formula & space group & system & functional & remark & result \\
\hline
LiPb11Cd4Te16 & Cm & - & HSE06 & - & calculated E$_{LUMO}$ − E$_{HOMO}$ 0.000 eV \\
rhombohedral Sc$_4$AgCu$_2$Zn intermetallic & #166 & substitutional platinum on the copper site (Pt$_{\mathrm{Cu}}$), substitution level 1/8 & r2SCAN+SOC & - & density of electronic states g(E) within roughly 0.4 eV on either side of the Fermi level 0.730 states/eV per atom \\
InS$_3$Si & - & neutral indium monovacancy (V$_{\mathrm{In}}$) in a sheet, 30-atom supercell & HSE06 & - & calculated maximum bandgap in the neighbourhood of the Fermi energy 1.364 eV; calculated E$_{LUMO}$ − E$_{HOMO}$ 0.000 eV \\
(311)-oriented fluorite-type PtSn$_2$ surface & #225 & 7.8 Å thick film & r2SCAN & - & surface energy per unit area 0.8 J/m² \\
orthorhombic iridium diboride (IrB$_2$) & #59 & (100) facet, 4.7 Å thick film & PBEsol & - & surface energy per unit area 2.3 J/m² \\
orthorhombic CaZrO3 & Pnma & Sr substituting for Zr, 1 in 8 & MACE-MPA-0 (machine-learned potential) & - & substitutional energy 6.0 eV \\
tetragonal Ru$_3$Ir$_2$NiAl$_2$ intermetallic & #123 & - & r2SCAN+rVV10 & - & enthalpy of formation -0.3 eV per atom \\
tetragonal cesium sodium lithium selenide Cs$_2$NaLiSe$_2$ & #115 & - & PBEsol & - & unit-cell edge length a 4.813 angstrom; length of lattice vector c 7.925 angstrom; density 4.104 g cm⁻³; average nearest-neighbor distance 3.091 angstrom; average bond length from Se to its 4 closest atoms 2.823 angstrom \\
orthorhombic Ti$_{11}$PbAu$_4$ intermetallic & #71 & pair in the close arrangement & HSE06 & doubtful: it includes the strain energy of another functional's geometry & pairwise interaction energy ΔE$_{int}$ (positive = repulsive) 0.272 eV \\
cubic Ga$_2$La$_6$NO & #225 & neutral gallium monovacancy (V$_{\mathrm{Ga}}$), 30-atom supercell & r2SCAN+D3(BJ)-ATM & - & density of electronic states g(E) within roughly 0.4 eV on either side of the Fermi level 0.712 states/eV per atom \\
Ti2NbCo6Al3 & Pmm2 & Ta substituting for Ti (next to 4 Al and 8 Co), 1 in 8 & PET-OMat-S (machine-learned potential) & - & substitutional energy 0.9 eV \\
(100)-oriented tetragonal calcium cobalt silicide CaCo$_2$Si$_2$ surface & #139 & 11.5 Å thick film & HSE06 & doubtful: it includes the strain energy of another functional's geometry & surface energy per unit area 2.1 J/m² \\